DFT results

We ran G₀W₀@r2SCAN (with r2SCAN's spin-orbit coupling added) on ZnGa2GeN4 (No. 121) and found that its calculated lowest direct G₀W₀ quasiparticle gap including SOC is 3.23 eV and its calculated minimum direct gap minus fundamental gap from G0W0 with spin-orbit coupling is 0.00 eV.